First-principles data

Formula, Symmetry, Case, Method, Remark, Result
gaseous W(NH2), -, name: amidotungsten, G0W0@ωB97X-D3(BJ)//ωB97X-D3(BJ), not checked against measurements; a ground state's spin is unsure, "binding energy of occupied level 1 counted down from the HOMO, degenerate levels counted once 6.3 eV; binding energy of occupied level 2 counted down from the HOMO, degenerate levels counted once 7.8 eV; binding energy of occupied level 3 counted down from the HOMO, degenerate levels counted once 8.0 eV; binding energy of occupied level 4 counted down from the HOMO, degenerate levels counted once 8.0 eV; binding energy of occupied level 5 counted down from the HOMO, degenerate levels counted once 11.0 eV; binding energy of occupied level 6 counted down from the HOMO, degenerate levels counted once 14.5 eV"
zinc at the Σ3 (112)[1-10] symmetric tilt grain boundary in fcc iridium, -, "on the most open Ir site of the GB, 1 solute/0.72 nm²", r2SCAN, this method missed its lab check, energy of the segregated solute minus that of the solute on a substitutional site in bulk Ir -0.09 eV
InGaZnO4 in the amorphous state, -, "In atom (bonded to 5 O; 3.92 Å from the defect) at an O vacancy holding one H (charge -1; as H on metal; the missing O was bonded to 1 In and 2 Ga; nearest metals Ga at 1.7 Å, Ga at 1.8 Å, In at 2.4 Å, Zn at 2.8 Å and Zn at 3.2 Å)", r2SCAN, "such values missed their lab check, which had only other elements; a learned potential made the glass; metals trap two of the electrons, and in HSE06 such forms are almost never as stable as charge +1", indium-115 quadrupolar coupling C_Q 273 MHz; EFG asymmetry parameter η 0.48
Al3Zr, I4/mmm, D023 structure, RPBE on rescaled r2SCAN geometries, not checked against measurements, bulk Sharvin conductance per unit area in the [100] direction at 300 K 0.428 ×10¹⁵ S/m²
β-Ga2O3, -, "(N_O + Li_Ga) complex, charge +1, spin 1, on the Ga site with 4 O at a mean 1.84 Å and the O site with 3 Ga at a mean 1.91 Å, about C1 symmetry, nucleus: N with 1 O at 1.27 Å, 1 Ga at 2.20 Å and 1 Li at 2.36 Å, part of the defect and with the most spin", HSE06, -, ¹⁴N principal hyperfine coupling constant (smallest in magnitude) -9.91 MHz; intermediate-magnitude principal value of the ¹⁴N hyperfine tensor 46.3 MHz; largest-magnitude principal component of the nitrogen-14 hyperfine interaction 53.9 MHz; core polarisation term of the ¹⁴N isotropic HFCC -38.0 MHz
theta-Al2O3, No. 12, "(Si_Al + Mg_Al) complex, charge -1, spin 1/2, on the Al site with 4 O at a mean 1.77 Å and the Al site with 6 O at a mean 1.93 Å, about C1 symmetry, nucleus: O with 1 Si at 1.77 Å and 3 Al at 1.96 to 2.03 Å, 1.77 Å from the atom with the most spin", r2SCAN on HSE06 geometries, this charge is never the stable one; in a test radical the isotropic part was over 25% off the all-electron value, isotropic ¹⁷O hyperfine constant A_iso -118 MHz; electron–nuclear dipolar coupling constant T for ¹⁷O (A∥ = A_iso + 2T) -9.90 MHz
Mo((CH3)3CN)2Cl2 adsorbed on Mo(110) precovered with 9.1 O per nm², -, 1.75 nm² cell, r2SCAN+rVV10//rev-vdW-DF2, the same calculation in rev-vdW-DF2 missed its lab check on clean surfaces; an adsorbed state may be short-lived; it may split as it lands, energy of adsorption (negative = exothermic) -4.68 eV; shift in adsorption energy vs. the clean surface (positive if weaker) 1.45 eV
beta-Si3N4, P63/m, "C on Si's site next to a vacancy of N, on the N site with 3 Si neighbours at a mean 1.74 Å, net spin 0 μB at charge -1 and 1 μB at charge -2, in a metastable form at charge -1", HSE06, -, double acceptor level (2-/-) above E_v 3.83 eV; double acceptor level (2-/-) below E_c 1.94 eV
ligand-exchange pathway from ZrH3Cl + AlH3 to ZrH4 + AlH2Cl in the gas phase, -, -, ωB97X-D3(BJ), -, 298 K reaction entropy at 1 bar -1.6 J/(mol K); ZPE correction to ΔH_rxn -0.6 kJ mol⁻¹
baddeleyite-type HfO2, -, "point defect Cd_Hf, charge -1, spin 1/2, about C1 symmetry, nucleus: Cd with 7 O at 2.15 to 2.46 Å, part of the defect, 2.46 Å from the atom with the most spin", HSE06, this charge is never the stable one; the isotropic part lacks core polarization, ¹¹¹Cd isotropic hyperfine coupling constant 141 MHz; axial part (A∥ − a_iso)/2 of the cadmium-111 hyperfine interaction -12.2 MHz
reaction Sc(acac)3* → Sc(acac)2* + acac* on Al/Sc-terminated Al3Sc(111) precovered with 10.3 Sc per nm², -, "2.03 nm² cell, acac: acetylacetonate", rev-vdW-DF2, this method missed its lab check on clean surfaces' barriers; the surface itself rearranges; it may split as it lands; the saddle has no imaginary mode on a rigid slab, activation energy from the adsorbed reactant 0.40 eV
SiH2CH3 adsorbed on Ni/Si-terminated NiSi(111) precovered with 1.7 CH2CHCH2 per nm², -, 1.16 nm² cell, optB88-vdW//rev-vdW-DF2, the same calculation in rev-vdW-DF2 missed its lab check on clean surfaces, "formation energy (gas-phase references: CH4, SiH4, H2) -0.75 eV; shift in adsorption energy vs. the clean surface (positive if weaker) 0.00 eV"